Computed values

We ran PBEsol on SnGe₂SiO₈ (space group P3, no. 143) (at 5 GPa) and found that its hole effective mass m_h* harmonically averaged over directions is 2.002 m_e.

When La₂GaAlO₆ (space group R-3, no. 148) (on the lattice of In2GaAlO6) is calculated with r2SCAN+rVV10, the hole effective mass m_h* harmonically averaged over directions is 1.166 m_e.

We ran PBE on Li₇Ag₂N₃ (space group R-3m, no. 166) and found that its hole effective mass m_h* harmonically averaged over directions is 1.450 m_e, its G_VRH is 37.93 GPa, its polycrystalline Young's modulus (Hill) is 94.85 GPa, its C11 is 111.4 GPa and its C12 is 29.83 GPa.

When Sn₂ZrTiO₆ (space group P4/mmm, no. 123) is calculated with PBEsol, the hole effective mass m_h* harmonically averaged over directions is 0.339 m_e.

When In2Sc3N5 (space group C2/m) is calculated with PBEsol, the hole effective mass m_h* harmonically averaged over directions is 0.498 m_e.

When LaTa₃O₉ (space group C2/m, no. 12) is calculated with r2SCAN (remark: doubtful), the hole effective mass m_h* harmonically averaged over directions is 1.647 m_e.

When HfSiC₂ (space group P3m1, no. 156) is calculated with PBEsol, the hole effective mass m_h* harmonically averaged over directions is 1.360 m_e.

We ran PBE on Hf₃SnO₈ (space group P2/m, no. 10) (at 3 GPa) and found that its hole effective mass m_h* harmonically averaged over directions is 1.826 m_e.

We ran PBEsol on SrPbTi₂O₆ (space group Pmm2, no. 25) (remark: doubtful) and found that its hole effective mass m_h* harmonically averaged over directions is 1.436 m_e.

When Ag3I2Br (space group P-6m2) is calculated with PBE, the hole effective mass m_h* harmonically averaged over directions is 0.694 m_e.

We ran PBEsol on rutile (titanium dioxide) (-3% biaxial strain in the (001) plane) and found that its hole effective mass m_h* harmonically averaged over directions is 1.745 m_e, its strain energy per atom is 23.83 meV/atom and its average in-plane normal stress (+ tensile, − compressive) is -12.17 GPa. Experimentally, unstrained TiO2 (anatase, I41/amd) has a hole mass of 0.8 m_e (298 K).

We ran PBE+D3(BJ) on HfS3 (space group P21/m) (+1.5% biaxial strain in the (001) plane) (remark: doubtful) and found that its hole effective mass m_h* harmonically averaged over directions is 0.829 m_e.

We ran LDA on BeBrCl (space group Ima2, no. 46) (remark: doubtful) and found that its hole effective mass m_h* harmonically averaged over directions is 4.131 m_e.

We ran r2SCAN on YAlN₂ (space group P4/mmm, no. 123) and found that its hole effective mass m_h* harmonically averaged over directions is 0.296 m_e.

We ran r2SCAN+D3(BJ)-ATM on tetragonal potassium niobate (remark: doubtful) and found that its hole effective mass m_h* harmonically averaged over directions is 1.489 m_e.

We ran LDA on B₂CS (space group P3m1, no. 156) (remark: doubtful: it relaxed to a cell whose proportions differ from the given one's by over 8%) and found that its hole effective mass m_h* harmonically averaged over directions is 0.527 m_e, its G_VRH is 176.7 GPa, its polycrystalline Young's modulus (Hill) is 396.1 GPa, its C11 is 571.8 GPa and its C12 is 64.55 GPa.

When ordered Mo₀.₇₅W₀.₂₅S₂ (space group Imm2, no. 44) (+1.5% uniaxial strain along [001], other dimensions held) is calculated with GFN1-xTB (tight binding) (remark: doubtful), the hole effective mass m_h* harmonically averaged over directions is 1.238 m_e.

We ran r2SCAN+rVV10 on PbHgS2 (space group P3m1) and found that its hole effective mass m_h* harmonically averaged over directions is 0.680 m_e.

We ran GFN1-xTB (tight binding) on GeSi₂N₄ (space group Pm, no. 6) and found that its hole effective mass m_h* harmonically averaged over directions is 1.967 m_e.

We ran PBE on MnZrO3 (space group R3c) (remark: doubtful) and found that its hole effective mass m_h* harmonically averaged over directions is 6.296 m_e.

We ran PBE on Ga2AlAs3 (space group Cc) and found that its hole effective mass m_h* harmonically averaged over directions is 0.138 m_e.

When Cd₂MgS₂Se (space group Imm2, no. 44) is calculated with PBEsol, the hole effective mass m_h* harmonically averaged over directions is 0.352 m_e.

When GaAl3N4 (space group P-43m) is calculated with PBEsol (remark: doubtful), the hole effective mass m_h* harmonically averaged over directions is 0.628 m_e.

When Ba₃ZrTi₂O₉ (space group P4/mmm, no. 123) (+1.5% shear strain between [100] and [001]) is calculated with PBEsol (remark: doubtful), the hole effective mass m_h* harmonically averaged over directions is 1.260 m_e.

When BaSnGe₃O₉ (space group P-6c2, no. 188) (at 8 GPa) is calculated with PBEsol, the hole effective mass m_h* harmonically averaged over directions is 3.617 m_e.

When K₂TaNbO₆ (space group P4/mmm, no. 123) is calculated with r2SCAN+rVV10 (remark: doubtful), the hole effective mass m_h* harmonically averaged over directions is 1.614 m_e.

When a 2D sheet of SnBiSbTe₄ (-1.5% biaxial strain in its plane) is calculated with GLLB-SC, the hole effective mass m_h* harmonically averaged over directions is 0.210 m_e.

When MgSi2O4 (space group Imma) is calculated with LDA, the hole effective mass m_h* harmonically averaged over directions is 0.662 m_e.

We ran PBEsol on TiSiC₂ (space group P3m1, no. 156) and found that its hole effective mass m_h* harmonically averaged over directions is 1.224 m_e.

We ran PBE on ordered Hf₀.₅Ti₀.₅O₂ (space group P2₁/m, no. 11) (on the lattice of HfZrO4) and found that its hole effective mass m_h* harmonically averaged over directions is 1.491 m_e.

When open-framework silicon (Si24) is calculated with GLLB-SC, the hole effective mass m_h* harmonically averaged over directions is 0.316 m_e. Experiment gives Si (Fd-3m) a hole mass of 0.537 m_e.

When CsGeI2Br (space group Pmmm) is calculated with r2SCAN, the hole effective mass m_h* harmonically averaged over directions is 0.325 m_e.